Ba2UO2Br2F4 [C2/m] by hybrid DFT (HSE06) => calculated direct gap Eg^dir 2.05 eV
CuCeCsS3 [Cmcm] by DFT (r2SCAN) => high-frequency dielectric constant 6.74, min. optical phonon freq. 46 1/cm, maximum zone-center phonon frequency with LO-TO splitting 323 1/cm, local-mode frequency of copper with the rest of the lattice clamped 135 1/cm
GaPH2I2 [C2221] by DFT (r2SCAN) => atomic volume 29.1 Å^3/atom
SnSrSe2 [C2/c] by DD-r2SCANH with spin-orbit coupling => calculated Eg 1.27 eV